DFT results

[MACE-MPA-0 (machine-learned potential)] orthorhombic SnTe₄Zr in Imma, orthorhombic (remark: without LO-TO splitting): ω_max(Γ) = 157 cm-1
[PET-OMat-S (machine-learned potential)] tetragonal Fe₈Ir in I4/mmm, tetragonal (remark: without LO-TO splitting): ω_max(Γ) = 316 cm-1
[PET-OMat-S (machine-learned potential)] trigonal AgGaZn in P3m1, trigonal (remark: without LO-TO splitting): ω_max(Γ) = 167 cm-1
[Stillinger-Weber (force field)] Cd3HgSeTe3 in Cm (remark: without LO-TO splitting): ω_max(Γ) = 224 cm-1
[GGA-PBEsol] rhombohedral ordered In₀.₅Ga₀.₅P₀.₂₅Sb₀.₇₅ in R-3m, rhombohedral (remark: without LO-TO splitting): ω_max(Γ) = 180 cm-1
[GGA-PBEsol] tetragonal Au₂Pd₅Sb in I4/mmm, tetragonal (remark: without LO-TO splitting): ω_max(Γ) = 207 cm-1
[SevenNet-0 (machine-learned potential)] Pd2Au2Al in I4/mmm (remark: without LO-TO splitting): ω_max(Γ) = 281 cm-1
[rVV10] monoclinic S₃SeSnZr in Cm, monoclinic (remark: without LO-TO splitting): ω_max(Γ) = 309 cm-1
[GGA-PBEsol] hexagonal AlCu₃Ti₂ in P6₃/mmc, hexagonal (remark: without LO-TO splitting): ω_max(Γ) = 402 cm-1
[GGA-PBEsol] monoclinic CdRbSe₂Tl in C2/m, monoclinic (remark: without LO-TO splitting): ω_max(Γ) = 170 cm-1
[GGA-PBEsol] InGa2P2Sb in Imm2 (remark: without LO-TO splitting): ω_max(Γ) = 328 cm-1
[GGA-PBEsol] orthorhombic AlGa₂N₂P in Imm2, orthorhombic (remark: without LO-TO splitting): ω_max(Γ) = 648 cm-1
[GGA-PBEsol] orthorhombic AsCrTe in Pca2₁, orthorhombic (remark: without LO-TO splitting): ω_max(Γ) = 260 cm-1
[GGA-PBEsol] tetragonal AgSe₅Sn₄ in I4/m, tetragonal (remark: without LO-TO splitting): ω_max(Γ) = 133 cm-1
[MACE-MPA-0 (machine-learned potential)] cubic AgAuMgTi in F-43m, cubic (remark: without LO-TO splitting): ω_max(Γ) = 245 cm-1
[SevenNet-0 (machine-learned potential)] LiBa2RuO6 in Fm-3m (remark: without LO-TO splitting): ω_max(Γ) = 667 cm-1
[MACE-MPA-0 (machine-learned potential)] Sn2Ge3SeTe4 in R3m (remark: without LO-TO splitting): ω_max(Γ) = 172 cm-1
[GGA-PBEsol] tetragonal MnRh₂Ti in P4/mmm, tetragonal (remark: without LO-TO splitting): ω_max(Γ) = 295 cm-1
[GGA-PBEsol] monoclinic Au₅Ta in C2/m, monoclinic (remark: without LO-TO splitting): ω_max(Γ) = 161 cm-1
[MACE-MPA-0 (machine-learned potential)] monoclinic Ag₇Au₃ in C2/m, monoclinic (remark: without LO-TO splitting): ω_max(Γ) = 143 cm-1
[PET-OMAD-S (machine-learned potential)] tetragonal Ir₅ScTi₄ in P4/mmm, tetragonal (remark: without LO-TO splitting): ω_max(Γ) = 315 cm-1
[PET-OMAD-S (machine-learned potential)] LiBaBi in P4/nmm (remark: without LO-TO splitting): ω_max(Γ) = 314 cm-1
[r²SCAN] rhombohedral CrN₄Ti₃ in R-3m, rhombohedral (remark: without LO-TO splitting): ω_max(Γ) = 643 cm-1
[PET-OMat-S (machine-learned potential)] trigonal Cd₂S₂SeSn in P3m1, trigonal (remark: without LO-TO splitting): ω_max(Γ) = 232 cm-1